Ta4RhSn [I422, No. 97]; DFT-HSE06; electronic density of states near the Fermi level (within about 0.4 eV) 0.641 states/eV per atom
In4FeRu3Ga4 [Imm2, No. 44]; DFT-r2SCAN; electronic density of states near the Fermi level (within about 0.4 eV) 0.437 states/eV per atom; spin polarisation of the electronic states near the Fermi level 2.42 %; largest atomic spin magnetic moment 2.097 Bohr magnetons
Hf6NbC7 [R-3m], neutral C interstitial, 42-atom cell; r2SCAN-L; electronic density of states near the Fermi level (within about 0.4 eV) 0.200 states/eV per atom
Sr4Pd5Zn3 [P-6m2, No. 187], neutral Zn vacancy (V_{Zn}) (site 1 of 2), simulation box of 36 atoms; DFT-PBEsol; electronic density of states near the Fermi level (within about 0.4 eV) 0.368 states/eV per atom
LaZnGa3 [I4mm, No. 107]; TM; electronic density of states near the Fermi level (within about 0.4 eV) 0.270 states/eV per atom
Hf3Zr3MnSn2 [P31m, No. 157]; DFT-PBEsol; electronic density of states near the Fermi level (within about 0.4 eV) 0.992 states/eV per atom
V5RuSi2 [P-4m2], neutral Ru vacancy, 32-atom cell; r2SCAN+rVV10; electronic density of states near the Fermi level (within about 0.4 eV) 0.709 states/eV per atom
TiMo2RuN4 [P-3m1, No. 164], S-for-N substitution (S_{N}) (next to 3 Mo and 3 Ru), sublattice concentration 1/16; rev-vdW-DF2; electronic density of states near the Fermi level (within about 0.4 eV) 0.612 states/eV per atom
Li3SrNb4O12 [Im-3, No. 204]; DFT-HSE06; electronic density of states near the Fermi level (within about 0.4 eV) 0.131 states/eV per atom
Mg3La4Ag [P4/mmm], neutral La interstitial, 32-atom cell; HISS; electronic density of states near the Fermi level (within about 0.4 eV) 0.720 states/eV per atom
Si2CGe [Cm, No. 8], neutral Si vacancy (V_{Si}) (site 3 of 8), simulation box of 48 atoms; DFT-HSE06; electronic density of states near the Fermi level (within about 0.4 eV) 0.135 states/eV per atom
dihafnium sulfide [P-3m1, No. 164], Zr-for-Hf substitution (Zr_{Hf}), sublattice concentration 1/18; r2SCAN+SOC; electronic density of states near the Fermi level (within about 0.4 eV) 0.282 states/eV per atom